{"compound": "V2N", "space_group": "P-31m", "system": "H bound to the V vacancy, H with 5 V and 2 N neighbors", "method": "r2SCAN", "d_min(H-V) [Å]": 1.93, "d_min(H-N) [Å]": 2.30, "distance from H to the nearest occupied ideal V lattice site [Å]": 1.93, "separation between the hydrogen atom and the closest vacant vanadium lattice site [Å]": 2.0}